Compound	Space group	System	Method	Remark	Result
alpha-quartz germanium dioxide	P3_121	substitutional Y on the Ge site (Y_{Ge})	r2SCAN with HSE06 band edges	not converged with the cell's size; less sure for a partly filled d or f shell; the host's gap may be too narrow; the carriers probably lie mostly on the host's atoms; this method missed its lab check	transition level above valence band (+3/+1) 1.42 eV; transition level below conduction band (+3/+1) 4.07 eV
non-crystalline In–Ga–Zn oxide with [In]:[Ga]:[Zn] = 10:1:1	-	H atom (of a hydroxyl; nearest O at 0.983 and 1.96 Å; its O has In at 2.11 Å (which has 6 O), In at 2.14 Å (6 O)) at interstitial H (charge -1; as a hydroxyl; nearest metals In at 2.6 Å, Ga at 2.7 Å, In at 2.7 Å, In at 3.1 Å and Zn at 3.2 Å)	HSE06 on r2SCAN geometries	such values missed their lab check, which had only other elements; a learned potential made the glass; metals trap two of the electrons, and in HSE06 such forms are almost never as stable as charge +1; includes a lasting rearrangement of the glass	quadrupole coupling C_Q of ²H 0.243 MHz; field-gradient asymmetry η 0.07
ligand redistribution MoO2I2(g) + SiH2Cl2(g) → MoH(O)2I(g) + SiHCl2I(g)	-	-	r2SCAN-D4//ωB97X-D3(BJ)	not checked against measurements	reaction enthalpy at 298 K 65.8 kJ/mol
amorphous InGaZnO4	-	In atom (neighbours O at 2.07, 2.23, 2.23, 2.23 and 2.25 Å; H at 1.87 Å; nearest metal Ga at 3.02 Å; 1.87 Å from the defect) at interstitial H (charge -1; as H on metal; nearest metals Ga at 1.9 Å, In at 1.9 Å, Ga at 3.2 Å, Ga at 3.2 Å and Ga at 3.4 Å)	LAK ΔSCF on r2SCAN geometries	not checked against measurements; a learned potential made the glass; usually not the lowest form at this charge; includes a lasting rearrangement of the glass; without the cell's charged background, about 0.2 eV higher per unit of positive charge	core-level In 3d binding-energy shift (relative to its element's mean in the defect-free film) -0.07 eV
Li2PdGa	F-43m	-	TASK	not checked against measurements	Fermi surface area summed over both spins 36.8 Å⁻²; mean Fermi velocity 10.5 ×10⁵ m/s; density of states at the Fermi level 0.318 states/(eV atom)
bare Ru(0001)	-	band of the torsion of CH3 bonded to Ru and Si (2 modes per cell) at the reacting site before the step Cl* + SiMe3* → SiMe3Cl (earlier: SiMe3Cl dissociates at its bond to Cl), 1.0 nm² cell	DFT (PBEsol)	not checked against measurements	infrared intensity (per cell, field normal to the surface) 4.3 km/mol
zinc-blende InP	F-43m	As on In's site, charge +2	DFT (r2SCAN)	-	Bader charge of P (mean over 4 atoms 2.4 Å from the defect's centre) -0.59 e; Bader charge of In (mean over 11 atoms 4.2 Å from the defect's centre) 0.82 e
H-covered (000-1) face of 4H-SiC	-	neutral P atom on Si's site, 0.98 nm² cell	RPBE//r2SCAN+rVV10	r2SCAN+rVV10 missed its lab check; its electronic state is in doubt	segregation energy from the sixth atomic layer to the second atomic layer (negative if favourable) 0.14 eV; segregation energy from the sixth atomic layer to the fourth atomic layer (negative if favourable) 0.03 eV
amorphous Ga-Zn oxide (Ga:Zn = 1:5)	-	Zn atom (neighbours O at 1.94, 2.01, 2.05 and 2.11 Å; H at 1.73 Å; nearest metal Zn at 2.84 Å; 1.73 Å from the defect) at interstitial H (charge 0; as H on metal; nearest metals Zn at 1.7 Å, Zn at 1.8 Å, Zn at 3.0 Å, Zn at 3.2 Å and Zn at 3.3 Å)	HSE06 on r2SCAN geometries	a learned potential made the glass; this form is never the stable one in HSE06	net s spin on the atom (in its PAW sphere) -0.008 electrons; net p spin on the atom (in its PAW sphere) 0.004 electrons; net d spin on the atom (in its PAW sphere) 0.075 electrons
gas-phase ligand exchange MoH2Cp2 + Zn(C2H5)2 → MoH(C2H5)Cp2 + ZnH(C2H5)	-	-	PW6B95-D3(BJ)//ωB97X-D3(BJ)	not checked against measurements; part of the path wasn't followed, so the barrier may be higher	transition-state enthalpy at 298 K (relative to the separated reactants, singlet path) 144.0 kJ/mol
Te-substituted InAs (F-43m, 1.56% Te occupancy on the As site, 2.8×10²⁰ cm⁻³)	-	periodic array of neutral dopants, at the undoped r2SCAN+rVV10 lattice, no spin-orbit coupling	DFT (r2SCAN)	not checked against measurements	Fermi level above the conduction band edge (undoped host with as many electrons in rigid bands) 1.201 eV; density of states at the Fermi level (undoped host with as many electrons in rigid bands) 1.8e+21 per eV per cm³
the gas-phase oxidative addition Rh(C2H4)Cp + CH3CH2I → Rh(C2H4)(C2H5)CpI	-	-	ωB97X-D3(BJ)	-	reaction entropy at 298 K and 1 bar -184.1 J/(mol K); zero-point contribution to the reaction enthalpy 9.2 kJ/mol